Computed values

compound  symmetry  theory  computed minimum direct gap minus fundamental gap with the modified Becke–Johnson potential [eV]
RbCdGeAs₂  P-1, triclinic  mBJ  0.09
CuIn₃As₂Se₂  P-4m2, tetragonal  mBJ  0.00
Li₂ZnSnSe₄  Pc, monoclinic  mBJ  0.00